{"compound": "perovskite (BaTiO3)_8 cell with Al occupying 1 and Nb occupying 1 of the Ti positions", "system": "lowest arrangement found, stress-free, space group Cm", "method": "r2SCAN+rVV10", "remark": "not checked against measurements", "average Al bond length [Å]": 1.999, "d_min of Al bonds [Å]": 1.986, "CN_eff(Al)": 6, "greatest distance of any Al atom from its ideal site [Å]": 0.05, "greatest distance of any O atom from its ideal site [Å]": 0.05}